## the gas-phase reaction [Hf(SiH3)4]2 → 2 Hf(SiH3)4
a collision-limit estimate on r2SCAN-D4//PBE0-D3(BJ) results
remark: not checked against measurements
upper bound on log10(k∞/s⁻¹) at 200 °C: -25.5
upper bound on log10(k∞/s⁻¹) at 300 °C: -16.7
upper bound on log10(k∞/s⁻¹) at 400 °C: -10.6

## gas-phase reaction InMeCl2 → InCl2 + Me
a collision-limit estimate on ωB97M-V//PBE0-D3(BJ) results
remark: not checked against measurements
upper bound on log10(k∞/s⁻¹) at 200 °C: -11.8
upper bound on log10(k∞/s⁻¹) at 300 °C: -6.6
upper bound on log10(k∞/s⁻¹) at 400 °C: -3.0

## gas-phase reaction LaCp2(OSiMe3) → LaCp2 + OSiMe3
a collision-limit estimate on ωB97M-V//PBE0-D3(BJ) results
remark: not checked against measurements
upper bound on log10(k∞/s⁻¹) at 200 °C: -41.9
upper bound on log10(k∞/s⁻¹) at 300 °C: -31.1
upper bound on log10(k∞/s⁻¹) at 400 °C: -23.6

## gas-phase reaction NbF5(AsH3) → NbF5 + AsH3
a collision-limit estimate on CCSD(T)//PBE0-D3(BJ) results
remark: not checked against measurements
upper bound on log10(k∞/s⁻¹) at 200 °C: 12.6

## gas-phase reaction Ti(iPr)(OMe)3 → Ti(OMe)3 + iPr
a collision-limit estimate on r2SCAN-D4//PBE0-D3(BJ) results
remark: not checked against measurements
upper bound on log10(k∞/s⁻¹) at 200 °C: -2.5
upper bound on log10(k∞/s⁻¹) at 300 °C: 1.5
upper bound on log10(k∞/s⁻¹) at 400 °C: 4.3

## gas-phase reaction AlMe2(GeH3) → AlMe2 + GeH3
a collision-limit estimate on ωB97M(2)//PBE0-D3(BJ) results
remark: not checked against measurements
upper bound on log10(k∞/s⁻¹) at 200 °C: -15.1
upper bound on log10(k∞/s⁻¹) at 300 °C: -9.4
upper bound on log10(k∞/s⁻¹) at 400 °C: -5.5

## gas-phase reaction Zr(iPr)(OMe)3 → Zr(OMe)3 + iPr
a collision-limit estimate on r2SCAN-D4//PBE0-D3(BJ) results
remark: not checked against measurements
upper bound on log10(k∞/s⁻¹) at 300 °C: -1.4
upper bound on log10(k∞/s⁻¹) at 400 °C: 1.7

## gas-phase reaction Ti(C5Me5)H3 → Ti(C5Me5)H2 + H
a collision-limit estimate on ωB97M(2)//PBE0-D3(BJ) results
remark: not checked against measurements; a structure keeps a stray imaginary mode
upper bound on log10(k∞/s⁻¹) at 200 °C: -9.9
upper bound on log10(k∞/s⁻¹) at 300 °C: -5.1
upper bound on log10(k∞/s⁻¹) at 400 °C: -1.8

## gas-phase reaction Sr(allyl)2 → Sr(allyl) + allyl
a collision-limit estimate on CCSD(T)//PBE0-D3(BJ) results
remark: not checked against measurements; the program warned about an electronic state
upper bound on log10(k∞/s⁻¹) at 400 °C: 0.8

## gas-phase reaction Cu(NEtMe) → Cu + NEtMe
a collision-limit estimate on CCSD(T)//PBE0-D3(BJ) results
remark: not checked against measurements; the program warned about an electronic state
upper bound on log10(k∞/s⁻¹) at 200 °C: -6.9
upper bound on log10(k∞/s⁻¹) at 300 °C: -2.9
upper bound on log10(k∞/s⁻¹) at 400 °C: 0.0

## gas-phase reaction GaMe2(iPr) → GaMe2 + iPr
a collision-limit estimate on ωB97M(2)//PBE0-D3(BJ) results
remark: not checked against measurements
upper bound on log10(k∞/s⁻¹) at 400 °C: -2.7

## gas-phase reaction Rh(iPr-amd)(CO)2 → Rh(iPr-amd)(CO) + CO, iPr-amd: N,N'-diisopropylacetamidinato
a collision-limit estimate on ωB97M(2)//PBE0-D3(BJ) results
remark: not checked against measurements
upper bound on log10(k∞/s⁻¹) at 300 °C: -2.0
upper bound on log10(k∞/s⁻¹) at 400 °C: 1.1

## gas-phase reaction RhCp(CO)(OH2) → RhCp(OH2) + CO
a collision-limit estimate on PBE0-D3(BJ) results
remark: not checked against measurements
upper bound on log10(k∞/s⁻¹) at 300 °C: -0.5

## gas-phase reaction [Y(OMe)3]2 → 2 Y(OMe)3
a collision-limit estimate on CCSD(T)//PBE0-D3(BJ) results
remark: not checked against measurements
upper bound on log10(k∞/s⁻¹) at 200 °C: -9.5
upper bound on log10(k∞/s⁻¹) at 300 °C: -4.3
upper bound on log10(k∞/s⁻¹) at 400 °C: -0.7

## gas-phase reaction MgCpMe → MgCp + Me
a collision-limit estimate on CCSD(T)//PBE0-D3(BJ) results
remark: not checked against measurements
upper bound on log10(k∞/s⁻¹) at 200 °C: -12.6
upper bound on log10(k∞/s⁻¹) at 300 °C: -7.4
upper bound on log10(k∞/s⁻¹) at 400 °C: -3.7

## gas-phase reaction Hf(nPr)(OMe)3 → Hf(OMe)3 + nPr
a collision-limit estimate on ωB97M(2)//PBE0-D3(BJ) results
remark: not checked against measurements
upper bound on log10(k∞/s⁻¹) at 200 °C: -13.3
upper bound on log10(k∞/s⁻¹) at 300 °C: -7.4
upper bound on log10(k∞/s⁻¹) at 400 °C: -3.2

## gas-phase reaction Pd(C5Me5)2 → Pd(C5Me5) + C5Me5
a collision-limit estimate on ωB97M-V//PBE0-D3(BJ) results
remark: not checked against measurements; a ground state's spin is unsure
upper bound on log10(k∞/s⁻¹) at 200 °C: -6.1
upper bound on log10(k∞/s⁻¹) at 300 °C: -1.3
upper bound on log10(k∞/s⁻¹) at 400 °C: 2.0

## gas-phase reaction TaCl5(PH3) → TaCl5 + PH3
a collision-limit estimate on ωB97M(2)//PBE0-D3(BJ) results
remark: not checked against measurements
upper bound on log10(k∞/s⁻¹) at 200 °C: 9.9
upper bound on log10(k∞/s⁻¹) at 300 °C: 11.1
upper bound on log10(k∞/s⁻¹) at 400 °C: 12.0

## gas-phase reaction Cu(acac) → Cu + acac, acac: acetylacetonato
a collision-limit estimate on CCSD(T)//PBE0-D3(BJ) results
remark: not checked against measurements; the program warned about an electronic state
upper bound on log10(k∞/s⁻¹) at 200 °C: -21.4
upper bound on log10(k∞/s⁻¹) at 300 °C: -14.6
upper bound on log10(k∞/s⁻¹) at 400 °C: -9.8

## the gas-phase reaction PtI → Pt + I
a collision-limit estimate on CCSD(T)//PBE0-D3(BJ) results
remark: not checked against measurements; spin-orbit coupling is treated only roughly; a ground state's spin is unsure; the program warned about an electronic state
upper bound on log10(k∞/s⁻¹) at 200 °C: -10.8
upper bound on log10(k∞/s⁻¹) at 300 °C: -6.3
upper bound on log10(k∞/s⁻¹) at 400 °C: -3.2

## gas-phase reaction WOF4(AsH3) → WOF4 + AsH3
a collision-limit estimate on r2SCAN-D4//PBE0-D3(BJ) results
remark: not checked against measurements; at the collision or kT/h limit
upper bound on log10(k∞/s⁻¹) at 200 °C: 13.0

## the gas-phase reaction Hf(hmds)(OMe)3 → Hf(OMe)3 + hmds, hmds: bis(trimethylsilyl)amido
a collision-limit estimate on ωB97M(2)//PBE0-D3(BJ) results
remark: not checked against measurements
upper bound on log10(k∞/s⁻¹) at 200 °C: -31.2
upper bound on log10(k∞/s⁻¹) at 300 °C: -22.0
upper bound on log10(k∞/s⁻¹) at 400 °C: -15.6

## gas-phase reaction Ti(OMe)3(OSiMe3) → Ti(OMe)3 + OSiMe3
a collision-limit estimate on CCSD(T)//PBE0-D3(BJ) results
remark: not checked against measurements
upper bound on log10(k∞/s⁻¹) at 200 °C: -33.3
upper bound on log10(k∞/s⁻¹) at 300 °C: -24.0
upper bound on log10(k∞/s⁻¹) at 400 °C: -17.4

## gas-phase reaction LaCp2(NH2) → LaCp2 + NH2
a collision-limit estimate on r2SCAN-D4//PBE0-D3(BJ) results
remark: not checked against measurements
upper bound on log10(k∞/s⁻¹) at 200 °C: -23.4
upper bound on log10(k∞/s⁻¹) at 300 °C: -16.2
upper bound on log10(k∞/s⁻¹) at 400 °C: -11.2

## gas-phase reaction MgCp(SiH3) → MgCp + SiH3
a collision-limit estimate on PBE0-D3(BJ) results
remark: not checked against measurements
upper bound on log10(k∞/s⁻¹) at 200 °C: -9.9
upper bound on log10(k∞/s⁻¹) at 300 °C: -5.1
upper bound on log10(k∞/s⁻¹) at 400 °C: -1.7

## gas-phase reaction InH2(SiH3) → InH(SiH3) + H
a collision-limit estimate on ωB97M-V//PBE0-D3(BJ) results
remark: not checked against measurements
upper bound on log10(k∞/s⁻¹) at 200 °C: -16.3
upper bound on log10(k∞/s⁻¹) at 300 °C: -10.6
upper bound on log10(k∞/s⁻¹) at 400 °C: -6.5

## gas-phase reaction In(C5Me5) → In + C5Me5
a collision-limit estimate on CCSD(T)//PBE0-D3(BJ) results
remark: not checked against measurements; spin-orbit coupling is treated only roughly
upper bound on log10(k∞/s⁻¹) at 200 °C: -14.4
upper bound on log10(k∞/s⁻¹) at 300 °C: -9.0
upper bound on log10(k∞/s⁻¹) at 400 °C: -5.2

## gas-phase reaction Rh(Me-amd)3 → Rh(Me-amd)2 + Me-amd, Me-amd: N,N'-dimethylacetamidinato
a collision-limit estimate on r2SCAN-D4//PBE0-D3(BJ) results
remark: not checked against measurements
upper bound on log10(k∞/s⁻¹) at 300 °C: -0.5
upper bound on log10(k∞/s⁻¹) at 400 °C: 2.6

## gas-phase reaction MoF5(OtBu) → MoF5 + OtBu
a collision-limit estimate on PBE0-D3(BJ) results
remark: not checked against measurements
upper bound on log10(k∞/s⁻¹) at 400 °C: -1.1

## gas-phase reaction MoCl5(NCMe) → MoCl5 + MeCN, NCMe: acetonitrile
a collision-limit estimate on ωB97M(2)//PBE0-D3(BJ) results
remark: not checked against measurements
upper bound on log10(k∞/s⁻¹) at 200 °C: 10.1
upper bound on log10(k∞/s⁻¹) at 300 °C: 11.4
upper bound on log10(k∞/s⁻¹) at 400 °C: 12.3

## gas-phase reaction NbCl5(NMe3) → NbCl5 + NMe3
a collision-limit estimate on ωB97M(2)//PBE0-D3(BJ) results
remark: not checked against measurements
upper bound on log10(k∞/s⁻¹) at 200 °C: 6.9
upper bound on log10(k∞/s⁻¹) at 300 °C: 8.8
upper bound on log10(k∞/s⁻¹) at 400 °C: 10.1

## gas-phase reaction Zr(allyl)Cl3 → ZrCl3 + allyl
a collision-limit estimate on PBE0-D3(BJ) results
remark: not checked against measurements
upper bound on log10(k∞/s⁻¹) at 400 °C: -1.6